Simulation summary

## ZnCoY2 in P4/mmm, #123
MACE-MPA-0 (machine-learned potential) results
remark: without LO-TO splitting
highest optical phonon frequency at Γ: 160 cm⁻¹

## Cu3AgRu2 in Amm2, #38
SevenNet-0 (machine-learned potential) results
remark: without LO-TO splitting
highest optical phonon frequency at Γ: 226 cm⁻¹

## V3Ru2 in P4/mmm
MACE-MPA-0 (machine-learned potential) results
remark: without LO-TO splitting
highest optical phonon frequency at Γ: 303 cm⁻¹

## Sn3Rh2IrSc3 in P-62m, #189
PET-OMAD-S (machine-learned potential) results
remark: without LO-TO splitting
highest optical phonon frequency at Γ: 238 cm⁻¹

## Au4RhSc5 in P4/mmm, #123
PET-OMat-S (machine-learned potential) results
remark: without LO-TO splitting
highest optical phonon frequency at Γ: 272 cm⁻¹

## VSe2H in R3m
PET-OMAD-S+D3(BJ) (machine-learned potential) results
remark: without LO-TO splitting
highest optical phonon frequency at Γ: 1231 cm⁻¹

## Co2PdNi6 in C2/m
DFT (PBEsol) results
remark: without LO-TO splitting
highest optical phonon frequency at Γ: 279 cm⁻¹

## ZrCaP in P4/nmm, #129
DFT (PBEsol) results
remark: without LO-TO splitting
highest optical phonon frequency at Γ: 283 cm⁻¹

## NiCo5Ir in I4mm, #107
DFT (PBEsol) results
remark: without LO-TO splitting
highest optical phonon frequency at Γ: 264 cm⁻¹

## Pt4Co5 in I4/mmm, #139
DFT (PBEsol) results
remark: without LO-TO splitting
highest optical phonon frequency at Γ: 263 cm⁻¹

## manganese diantimonide in Pa-3, #205
DFT (PBEsol) results
remark: without LO-TO splitting
highest optical phonon frequency at Γ: 223 cm⁻¹

## InAuSb in F-43m, #216
WC results
remark: without LO-TO splitting
highest optical phonon frequency at Γ: 109 cm⁻¹